Computed values

[DFT-PBEsol] Mg2PCl(11-20) slab [P-6m2], 6.7 Å thin film: electron affinity = 3.34 eV
[PW91] wurtzite GaAs [P63mc], (11-20) surface, 8.0 Å film: electron affinity = 3.87 eV; vs experiment: GaAs (F-43m): electron affinity = 4.07 eV (p-type)
[DFT (LDA)] MnBi2S4 [R-3m], sheet, N = 2 layers: electron affinity = 4.96 eV
[HSE06@PBE] Pb2TeS [P4/mmm], (110) surface, 9.5 Å film: electron affinity = 4.00 eV
[optB88-vdW] Sn2ZrPtTe2S2Se4, sheet (remark: doubtful): electron affinity = 4.97 eV
[HSE06@PBE] CaMgC2N4(010) slab [C2/m], 8.6 Å thin film: electron affinity = 1.34 eV
[DFT (LDA)] PbSn4Se5(100) slab [I4/mmm], 8.5 Å thin film: electron affinity = 4.03 eV
[SCAN] NaCl-type barium selenide(110) slab, 9.3 Å thin film: electron affinity = 1.78 eV; vs experiment: BaSe (cubic, Fm-3m): electron affinity = 0.95 eV (298 K)
[PBE+D3(BJ)] PtAsBr [P3m1], sheet, N = 2 layers (remark: doubtful): electron affinity = 4.93 eV
[DFT (LDA)] Na2O (disodium oxide) [Fm-3m], (111)-oriented surface, 9.6 Å thin film: electron affinity = 1.75 eV
[DFT-PBEsol] galena (lead(II) sulfide) [Fm-3m], (001)-oriented surface, 14.8 Å thin film: electron affinity = 3.63 eV; vs experiment: PbS (Fm-3m): electron affinity = 4.6 eV (300 K)
[DFT (LDA)] Sn2SSe [Pmc21], sheet, N = 3 layers (remark: doubtful): electron affinity = 4.00 eV
[DFT-PBEsol] sinoite (disilicon dinitride oxide), (010)-oriented surface, 8.2 Å thin film: electron affinity = 3.13 eV
[HSE06@PBE] LiBiCl4 [C2/m], sheet, 2 layers: electron affinity = 4.31 eV
[DFT-PBEsol] Te5Se(100) slab [C2], 11.8 Å thin film: electron affinity = 4.49 eV
[DFT-r2SCAN] SnSiO4(010) slab [Cmmm], 6.5 Å thin film: electron affinity = 5.48 eV
[LAK] Al2AsSb(11-20) slab [R3m], 6.3 Å thin film: electron affinity = 4.84 eV
[rev-vdW-DF2] Sb6Se2Te7 [C2/m], sheet, 1L nanosheet: electron affinity = 4.60 eV
[PBE+D3(BJ)] MoSSe [P-3m1], sheet, N = 4 layers: electron affinity = 3.89 eV
[PBE+D3(BJ)] HfPtS4 [P2/m], sheet, N = 2 layers (remark: doubtful: the cells may differ in a second way, such as a distortion that only some of them made, so their differences needn't come from the stated change): electron affinity = 5.15 eV
[PBE+D3(BJ)] Al2PSb(11-20) slab [P3m1], 6.1 Å thin film: electron affinity = 4.56 eV
[DFT-PBEsol] CaZn2P2(11-20) slab [P-3m1], 8.0 Å thin film: electron affinity = 2.99 eV
[PBE0@PBE] GaAlAs2(010) slab [Pmc21], 6.9 Å thin film: electron affinity = 3.17 eV
[PBE+D3(BJ)] ZnBi2Se4 [R-3m], sheet, N = 2 layers: electron affinity = 4.75 eV